Simulation summary

Calculations on cubic Al$_{16}$Ir$_{7}$Zr$_{6}$ (No. 225) with r²SCAN yield a DOS(E$_{F}$) of 0.32 per eV per atom.
With r²SCAN+rVV10, we obtain for monoclinic Cl$_{6}$LaRb$_{2}$Tl (No. 14) a Rb 4p orbital occupancy per atom of 6.0, a DOS-weighted average of E − E$_{VBM}$ over occupied Rb 4p states of -9.01 eV, a Tl 6s orbital occupancy per atom of 1.9, a DOS-weighted average of E − E$_{VBM}$ over occupied Tl 6s states of -2.75 eV, a Tl 6p orbital occupancy per atom of 0.7 and a La 5d orbital occupancy per atom of 1.6.
Calculations on tetragonal Fe$_{5}$TaZr$_{4}$ (No. 123) with r²SCAN yield a DOS(E$_{F}$) of 0.47 per eV per atom.
Calculations on tetragonal FeMg$_{2}$Rh$_{3}$ (No. 123) with r²SCAN yield a Fe 3d orbital occupancy per atom of 6.4, a DOS-weighted average of E − E$_{F}$ over occupied Fe 3d states of -3.75 eV, a Rh 4d orbital occupancy per atom of 8.7 and a DOS-weighted average of E − E$_{F}$ over occupied Rh 4d states of -2.18 eV.
Calculations on tetragonal Fe$_{9}$LaSi$_{4}$ (No. 140) with r²SCAN yield a ΔH$_{f}$ of -0.29 eV/atom.
Calculations on trigonal F$_{14}$Hg$_{3}$Rb$_{6}$ (No. 143) with r²SCAN yield a net magnetic moment μ of 0.09 μB/atom.
Calculations on ZnGa3Sn (P21/m) with r²SCAN yield an average Zn Bader charge of 0.00 e, an average Ga Bader charge of -0.01 e and an average Sn Bader charge of 0.01 e.
Calculations on tetragonal Hf$_{4}$NiPt (No. 97) with r²SCAN yield a Fermi-level density of states g(E$_{F}$) in the presence of SOC of 0.81 per eV per atom and a cohesive energy per atom with spin-orbit coupling (SOC) of 6.21 eV/atom.
With r²SCAN+rVV10, we obtain for C24H22FeN4O2 (P-1) a N 2p orbital occupancy per atom of 3.6, a DOS-weighted average of E − E$_{VBM}$ over occupied N 2p states of -4.93 eV, a H 1s orbital occupancy per atom of 0.7, a DOS-weighted average of E − E$_{VBM}$ over occupied H 1s states of -6.70 eV, a Fe 3d orbital occupancy per atom of 6.7 and a DOS-weighted average of E − E$_{VBM}$ over occupied Fe 3d states of -0.63 eV.
With r²SCAN+rVV10, we obtain for trigonal Br$_{6}$CdLaNa (No. 163) a valence-band hole effective mass within the ab plane of 16 mₑ and a c-axis hole mass m$_{h}$,c of 2.0 mₑ.
Calculations on CrMnCoSi (F-43m) with r²SCAN yield an incompressibility of 145 GPa.
With r²SCAN, we obtain for LaRu2GeC (Cmcm) an average La Bader charge of 1.65 e, an average Ru Bader charge of -0.20 e, an average Ge Bader charge of -0.22 e and an average C Bader charge of -1.03 e.
Calculations on triclinic Na$_{2}$Se$_{6}$TiV$_{2}$ (No. 2) with r²SCAN yield an effective DOS N$_{v}$ (T = 300 K) of 7.2e+19 cm⁻³, a splitting between the top valence band and the next same-spin band of 0.09 eV and an absolute VBM↑–VBM↓ separation of 0.16 eV.
With r²SCAN, we obtain for hexagonal AgCeMg (No. 189) a Ce-5d N(E$_{F}$) per eV per Ce atom of 1.32, a Ce-4f N(E$_{F}$) per eV per Ce atom of 0.44 and an Ag-4d N(E$_{F}$) per eV per Ag atom of 0.041.
With r²SCAN, we obtain for hexagonal Co$_{6}$LaSi$_{6}$ (No. 191) a Si 3p orbital occupancy per atom of 2.8 and a DOS-weighted average of E − E$_{F}$ over occupied Si 3p states of -4.24 eV.
With r²SCAN, we obtain for monoclinic Ca$_{3}$Ni$_{2}$Zn$_{4}$ (No. 12) a ΔH$_{f}$ of -0.21 eV/atom.